According to r²SCAN+U+rVV10, CsMnRuCl6 (P312) has a conduction-band effective mass parallel to the ab plane of 7.6 m0 and a me*[001] of 40 m0.